Crystal; Case; Functional; Remark; Result
initially clean Al(100) after adsorption of 6.3 H atoms per nm²; reaction H(g) → H(surface), surface area of 1.27 nm² per cell; r²SCAN+rVV10; this method missed its lab check; average reaction energy from zero to this coverage -2.37 eV
initially bare monoclinic HfO2(-111), after replacing 5.3 O per nm² by S; reaction O(surface) + 1/2 S2(g) → S(surface) + 1/2 O2(g), 1.31 nm² cell; r²SCAN+rVV10; not checked against measurements; average reaction energy from zero to this coverage 1.80 eV
F-covered AlN(10-10) at a coverage of 8.6 F atoms/nm², starting from the clean surface; reaction 1/2 F2(g) → F(surface), surface area of 0.93 nm² per cell; HSE06//r²SCAN+rVV10; "not checked against measurements; a rebuilt layer, which a real surface needn't reach"; "average reaction energy from zero to this coverage -4.17 eV; interval-averaged reaction energy (coverage from 6.5/nm² to the current coverage) -3.88 eV"
anatase TiO2(101), initially without adsorbates, modified by swapping 5.2 O per square nanometre for 2 F apiece; reaction O(surface) + F2(g) → 2 F(surface) + 1/2 O2(g), surface area of 1.16 nm² per cell; r²SCAN+rVV10; not checked against measurements; average reaction energy from zero to this coverage -4.67 eV
(010) face of orthorhombic NiSi (Pnma, b shortest), initially bare, with fluorine adsorbed at an areal density of 3.5 atoms nm⁻²; reaction HF(g) → F(surface) + 1/2 H2(g), surface area of 1.13 nm² per cell; RPBE//r²SCAN+rVV10; "not checked against measurements; the starting surface has a lower form"; average reaction energy from zero to this coverage -1.42 eV
initially bare a-InGaZnO4 after replacement of 6.0 O/nm² with Cl (2 Cl per O replaced); reaction O(surface) + 2 HCl(g) → 2 Cl(surface) + H2O(g), surface area of 1.16 nm² per cell; HSE06//r²SCAN+rVV10; "not checked against measurements; a rebuilt layer, which a real surface needn't reach; one patch of a glass that a learned potential made"; "average reaction energy from zero to this coverage -1.86 eV; interval-averaged reaction energy (coverage from 3.4/nm² to the current coverage) -1.43 eV"
Br-covered NiAl(110) at a coverage of 8.7 Br atoms/nm², starting from the clean surface; reaction 1/2 Br2(g) → Br(surface), surface area of 0.92 nm² per cell; rev-vdW-DF2//r²SCAN+rVV10; r2SCAN+rVV10 missed its lab check; "average reaction energy from zero to this coverage -1.68 eV; interval-averaged reaction energy (coverage from 4.3/nm² to the current coverage) -1.65 eV"
initially bare Si0.5Ge0.5(100), with buckled dimers (p(2×2)), after adsorbing 1.6 F per nm²; reaction 1/2 F2(g) → F(surface), surface area of 1.23 nm² per cell; (RPA+rSE)@PBEsol//r²SCAN+rVV10; "r2SCAN+rVV10 missed its lab check on metals; one random arrangement of the alloy"; average reaction energy from zero to this coverage -4.58 eV
initially clean Cu(111) after adsorption of 9.1 H atoms per nm²; reaction H(g) → H(surface), surface area of 0.66 nm² per cell; RPBE//r²SCAN+rVV10; r2SCAN+rVV10 missed its lab check; average reaction energy from zero to this coverage -2.36 eV
rearranged form of amorphous Si3N4 with F and NH, after replacing 2.6 N per nm² by 3 F each; reaction N(surface) + 3/2 F2(g) → 3 F(surface) + 1/2 N2(g), surface area of 1.16 nm² per cell; rev-vdW-DF2//r²SCAN+rVV10; "not checked against measurements; a rebuilt layer, which a real surface needn't reach; its edge-sharing tetrahedra may be unusually reactive; one patch of a glass that a learned potential made"; average reaction energy from zero to this coverage -11.11 eV
(0001) face of α-quartz SiO2 with 9.7 geminal silanols per nm², after 9.7 OH per nm² were substituted by Cl; reaction OH(surface) + 1/2 Cl2(g) → Cl(surface) + 1/2 O2(g) + 1/2 H2(g), surface area of 1.44 nm² per cell; HSE06//r²SCAN+rVV10; "not checked against measurements; a rebuilt layer, which a real surface needn't reach"; average reaction energy from zero to this coverage 2.21 eV
rearranged form of bare C54-TiSi2(001), after adsorbing 0.6 H per nm²; reaction 1/2 H2(g) → H(surface), surface area of 1.57 nm² per cell; r²SCAN+rVV10; not checked against measurements; average reaction energy from zero to this coverage -0.37 eV
rearranged form of bare β-Ga2O3(010), after replacing 2.9 O per nm² by S; reaction O(surface) + H2S(g) → S(surface) + H2O(g), surface area of 1.37 nm² per cell; r²SCAN+rVV10; not checked against measurements; "average reaction energy from zero to this coverage -1.24 eV; interval-averaged reaction energy (coverage from 0.7/nm² to the current coverage) -1.21 eV"
Br adsorbed on clean Ge(100)-p(2×2) with tilted dimers, 7.8 atoms/nm²; reaction 1/2 Br2(g) → Br(surface), surface area of 1.28 nm² per cell; r²SCAN+rVV10; "this method missed its lab check on metals; a rebuilt layer, which a real surface needn't reach"; "average reaction energy from zero to this coverage -1.69 eV; interval-averaged reaction energy (coverage from 6.2/nm² to the current coverage) -0.50 eV"
initially clean Pt(111) after adsorption of 3.7 O atoms per nm²; reaction O(g) → O(surface), surface area of 0.80 nm² per cell; RPBE//r²SCAN+rVV10; "r2SCAN+rVV10 missed its lab check; r2SCAN+rVV10's magnetism here may be an artefact"; average reaction energy from zero to this coverage -3.70 eV
H-covered TiN(100) at a coverage of 8.4 H atoms/nm², starting from the clean surface; reaction H(g) → H(surface), surface area of 0.71 nm² per cell; r²SCAN+rVV10; "not checked against measurements; a rebuilt layer, which a real surface needn't reach"; average reaction energy from zero to this coverage -2.31 eV
Cl-covered InP(110) at a coverage of 12.2 Cl atoms/nm², starting from the clean surface; reaction HCl(g) → Cl(surface) + 1/2 H2(g), surface area of 1.47 nm² per cell; HSE06//r²SCAN+rVV10; "r2SCAN+rVV10 missed its lab check on metals; a rebuilt layer, which a real surface needn't reach"; average reaction energy from zero to this coverage -0.49 eV
initially bare wurtzite ZnO(10-10) after replacing 4.5 O per nm² by 2 Cl apiece; reaction O(surface) + Cl2(g) → 2 Cl(surface) + 1/2 O2(g), surface area of 1.34 nm² per cell; r²SCAN+rVV10; "not checked against measurements; a rebuilt layer, which a real surface needn't reach"; average reaction energy from zero to this coverage -1.81 eV
initially bare Mo(110), after adsorbing 10.7 Cl per nm²; reaction HCl(g) → Cl(surface) + 1/2 H2(g), 0.84 nm² cell; RPBE//r²SCAN+rVV10; r2SCAN+rVV10 missed its lab check; average reaction energy from zero to this coverage -1.02 eV
initially clean Ir(111) after adsorption of 15.7 S atoms per nm²; reaction H2S(g) → S(surface) + H2(g), surface area of 0.76 nm² per cell; rev-vdW-DF2//r²SCAN+rVV10; "r2SCAN+rVV10 missed its lab check; a rebuilt layer, which a real surface needn't reach"; average reaction energy from zero to this coverage -0.72 eV
m-ZrO2(-111) with 4.5 bridging OH nm⁻², after Cl substitution of 4.5 OH nm⁻²; reaction OH(surface) + HCl(g) → Cl(surface) + H2O(g), surface area of 1.33 nm² per cell; HSE06//r²SCAN+rVV10; not checked against measurements; "average reaction energy from zero to this coverage -0.36 eV; interval-averaged reaction energy (coverage from 3.0/nm² to the current coverage) -0.10 eV"
mixed H/I-terminated Si(100)-(2×1), made from the one-H-per-dimer-atom surface by replacing 1.7 H per nm² with I; reaction H(surface) + HI(g) → I(surface) + H2(g), surface area of 1.18 nm² per cell; RPBE//r²SCAN+rVV10; r2SCAN+rVV10 missed its lab check on metals; "average reaction energy from zero to this coverage -0.68 eV; interval-averaged reaction energy (coverage from 0.8/nm² to the current coverage) -0.68 eV"
initially bare bixbyite Y2O3(111), after adsorbing 3.1 HF per nm²; reaction HF(g) → HF(surface, split or whole), 1.94 nm² cell; rev-vdW-DF2//r²SCAN+rVV10; not checked against measurements; "average reaction energy from zero to this coverage -2.41 eV; interval-averaged reaction energy (coverage from 1.5/nm² to the current coverage) -2.09 eV"
rearranged form of amorphous Al2O3 with OH, after replacing 3.6 OH per nm² by Cl; reaction OH(surface) + 1/2 Cl2(g) → Cl(surface) + 1/2 O2(g) + 1/2 H2(g), 1.11 nm² cell; HSE06//r²SCAN+rVV10; "not checked against measurements; a rebuilt layer, which a real surface needn't reach; one patch of a glass that a learned potential made"; average reaction energy from zero to this coverage 1.45 eV
hydroxylated bixbyite In2O3(111) slab with 3.4 OH_br per nm² plus 0.6 adsorbed HCl per nm²; reaction HCl(g) → HCl(surface, split or whole), surface area of 1.78 nm² per cell; RPBE//r²SCAN+rVV10; "not checked against measurements; a rebuilt layer, which a real surface needn't reach"; average reaction energy from zero to this coverage -1.39 eV
monolayer MoS2, after adsorbing 0.7 O per nm²; reaction 1/2 O2(g) → O(surface), 1.40 nm² cell; r²SCAN+rVV10; not checked against measurements; average reaction energy from zero to this coverage -0.55 eV
Br-covered RuAl(110) at a coverage of 1.0 Br atoms/nm², starting from the clean surface; reaction HBr(g) → Br(surface) + 1/2 H2(g), surface area of 1.00 nm² per cell; RPBE//r²SCAN+rVV10; "r2SCAN+rVV10 missed its lab check; r2SCAN+rVV10's magnetism here may be an artefact"; average reaction energy from zero to this coverage -1.25 eV
initially bare GaAs(110), after adsorbing 5.9 Cl per nm²; reaction Cl(g) → Cl(surface), 1.35 nm² cell; HSE06//r²SCAN+rVV10; "r2SCAN+rVV10 missed its lab check on metals; a rebuilt layer, which a real surface needn't reach"; average reaction energy from zero to this coverage -3.08 eV